Crystal & Symmetry & System & experiment & Theory & Remark & Surface energy [J/m²] \\
\hline
rhombohedral zinc silicon phosphide & R3m & (11-20)-oriented surface, 3.8 Å film & - & PBE & doubtful: it includes the strain energy of another functional's geometry & 0.4 \\
rhombohedral SrHfSbBi & R3m & (11-20)-oriented surface, 4.3 Å film & - & PBEsol & - & 0.7 \\
rock-salt tantalum carbide & Fm-3m & (001)-oriented surface, 6.7 Å film & TaC (phase not stated): mean surface energy 1.29 J/m² (1373 K) & PBEsol & - & 1.8 \\
orthorhombic ordered W0.5Mo0.5 & Cmmm & (010)-oriented surface, 6.8 Å film & - & MACE-MPA-0 (machine-learned potential) & - & 3.1 \\
trigonal PdTeSe & P3m1 & (11-20)-oriented surface, 3.9 Å film & - & PBE & doubtful: it includes the strain energy of another functional's geometry & 0.5 \\
rhombohedral ordered Sc0.5In0.5N & R-3m & (10-10)-oriented surface, 3.8 Å film & - & PBEsol & - & 1.8 \\
rock-salt yttrium monoselenide & - & (001)-oriented surface, 8.5 Å film & - & PBE & doubtful: it includes the strain energy of another functional's geometry & 0.4 \\
tetragonal Pb3STe2 & I4/mmm & (100)-oriented surface, 4.5 Å film & - & PBEsol & - & 0.2 \\